First-principles data

| Formula | Symmetry | Case | Theory | Remark | Result |
|---|---|---|---|---|---|
| (0001)-oriented Fe6Co surface | R-3m | 11.3 Å thin film | PBEsol | - | mean density of states in a window of roughly ±0.2 eV centred on E_F 1.031 states/eV per atom; spin polarization P close to the Fermi level 19.30 %; maximum atom-resolved spin moment 2.844 Bohr magnetons |
| MnCo2Se6 | C2/m | 2D sheet, 1 ML | HSE06 | - | mean density of states in a window of roughly ±0.2 eV centred on E_F 0.277 states/eV per atom; spin polarization P close to the Fermi level 8.27 %; maximum atom-resolved spin moment 3.548 Bohr magnetons |
| cerous sulfide | - | (001)-oriented film, ca. 8 Å thick, outermost sulfur exchanged for tellurium | PBEsol | - | mean density of states in a window of roughly ±0.2 eV centred on E_F 2.933 states/eV per atom; spin polarization P close to the Fermi level 90.45 %; maximum atom-resolved spin moment 0.857 Bohr magnetons |
| barium silicide | P6/mmm | - | r2SCAN+SOC | - | mean density of states in a window of roughly ±0.2 eV centred on E_F 0.583 states/eV per atom; mean magnitude of the group velocity on the Fermi surface 5.855 10⁵ m/s |
| Zr4AlC2Sb | P-6m2 | (11-20) surface, 5.0 Å film | SOGGA | - | mean density of states in a window of roughly ±0.2 eV centred on E_F 0.657 states/eV per atom |
| (11-20)-oriented ScRu2CoGa4 surface | R-3m | 4.2 Å thin film | r2SCAN+rVV10 | - | mean density of states in a window of roughly ±0.2 eV centred on E_F 0.481 states/eV per atom; spin polarization P close to the Fermi level -6.61 %; maximum atom-resolved spin moment 1.852 Bohr magnetons |
| Pd6CuAl2 | Fmmm | - | PBEsol | - | mean density of states in a window of roughly ±0.2 eV centred on E_F 0.343 states/eV per atom |
| RuCoNi | C2/m | (100) surface, 15.7 Å film | PBEsol | - | mean density of states in a window of roughly ±0.2 eV centred on E_F 1.392 states/eV per atom; spin polarization P close to the Fermi level -5.40 %; maximum atom-resolved spin moment 1.179 Bohr magnetons |
| YZrP2 | R-3m | - | r²SCAN | - | mean density of states in a window of roughly ±0.2 eV centred on E_F 0.373 states/eV per atom; mean magnitude of the group velocity on the Fermi surface 6.512 10⁵ m/s |
| (0 0 1)-oriented Ti2VGe6 surface | C222 | 6.7 Å thin film | WC | - | mean density of states in a window of roughly ±0.2 eV centred on E_F 1.048 states/eV per atom |
| AgCu5Zn4 | P4/mmm | (110) surface, 8.3 Å film | HSE06 | doubtful: the cells may differ in a second way, such as a distortion that only some of them made, so their differences needn't come from the stated change | mean density of states in a window of roughly ±0.2 eV centred on E_F 0.275 states/eV per atom |
| (1 0 1)-oriented TiPtAu surface | P4/nmm | 9.3 Å thin film | AM05 | - | mean density of states in a window of roughly ±0.2 eV centred on E_F 0.721 states/eV per atom |
| In5As2Sb3 | C2/m | (100) surface, 11.9 Å film | PBEsol | doubtful: the cells may differ in a second way, such as a distortion that only some of them made, so their differences needn't come from the stated change | mean density of states in a window of roughly ±0.2 eV centred on E_F 0.357 states/eV per atom |
| CsF2 | - | (001)-oriented film, ca. 11 Å thick, outermost fluorine exchanged for chlorine | v2-sregTM | doubtful: the average over energy may be far from the value at the Fermi level itself, and can even change the other way | mean density of states in a window of roughly ±0.2 eV centred on E_F 1.719 states/eV per atom |
| La3NiIn3Ge2 | P-62m | (10-10) surface, 6.5 Å film | PBEsol | - | mean density of states in a window of roughly ±0.2 eV centred on E_F 0.563 states/eV per atom |
| Mg2Ag3In | P-3m1 | - | PBEsol | - | mean density of states in a window of roughly ±0.2 eV centred on E_F 0.235 states/eV per atom; VRH shear modulus G 28.44 GPa; modulus of elasticity (Hill average) 76.26 GPa; c11 144.0 GPa; c12 54.67 GPa; c13 39.84 GPa |